crystal, symmetry, system, functional, remark, substitution energy [eV]
CaNiSi2, C2/c, "Pb substituting for Si (4-fold site), 1 in 16", r2SCAN+rVV10+SOC, doubtful: it includes the strain energy of another functional's geometry, 1.74
D024 TiPt3, P63/mmc, "Cu substituting for Ti (site 2 of 2), 1 in 8", r²SCAN, -, 2.79
triclinic Ga₅In₃S₄Se₄, "P1, no. 1", "Sb_S center (site 2 of 4), 1 out of 8", rVV10, -, 2.00
L12 Pd₃Sn, "Pm3̄m, no. 221", "Hf_Pd center, 1 out of 24", LAK, doubtful: it includes the strain energy of another functional's geometry, -0.35
tetragonal In₈Mg, "I4/mmm, no. 139", "Cu_Mg center, 1 out of 4", r2SCAN+D3(BJ)-ATM, doubtful, 0.98
orthorhombic AgLa₂Pd₄Sb₃, "C222, no. 21", "Bi_Sb center (5-fold site), 1 out of 9", HSE06, -, 0.73
tetragonal Al₂Pd₉Ti, "P4/mmm, no. 123", "Ag_Pd center (site 3 of 4), 1 out of 36", SevenNet-0 (machine-learned potential), -, 0.61
monoclinic Ag₄Mg₈Y, "C2/m, no. 12", "Li_Mg center (12-fold site), 1 out of 16", rev-vdW-DF2, doubtful: it includes the strain energy of another functional's geometry, -0.03
wadsleyite (magnesium orthosilicate), -, "Cd_Si center, 1 out of 8", PBEsol, -, 9.39
orthorhombic PSbSnZn, "I2₁2₁2₁, no. 24", "Pb_Sn center, 1 out of 8", PET-OMAD-S (machine-learned potential), -, 0.68
A15 Nb3Al, Pm-3n, "Sb substituting for Al, 1 in 8", r²SCAN, -, -0.36
orthorhombic Ga₃InP₃Sb, "Pmm2, no. 25", "Ge_Sb center, 1 out of 4", PET-MAD-S 1.6 (machine-learned potential), -, 0.11